Formula, Symmetry, Method, Volume [Å³ per atom]
AuRbF₆, #148, HSE06, 17
V6AlSn, Pm-3, r²SCAN, 14